First-principles data

Formula	Space group	System	Method	Remark	Seebeck coefficient at 900 K (doping 1e+18 per cm³) [μV/K]	Seebeck coefficient at 900 K (doping 1e+19 per cm³) [μV/K]	Seebeck coefficient at 900 K (doping 1e+20 per cm³) [μV/K]	Seebeck coefficient at 900 K (doping 1e+21 per cm³) [μV/K]
CaCuN	P42/mmc, No. 131	mobile electrons	r2SCAN + spin-orbit coupling	The undoped crystal's own electrons and holes change the coefficient by 10 μV/K or more up to 10¹⁹ per cm³ at 600 K and up to 10²⁰ at 900 K, and the second set's often at heavier doping and lower temperature too. Those values hang on the gap, and on giving electrons and holes the same relaxation time. r2SCAN usually makes a gap too narrow. HSE06 gives these bands a gap of 1.36 eV	-190	-227	-242	-83
Na3BiO(OH)4·2H2O	P-1, No. 2	holes	r2SCAN + spin-orbit coupling	The holes are so heavy that they may hop rather than move in bands, which the calculation assumes	833	634	436	235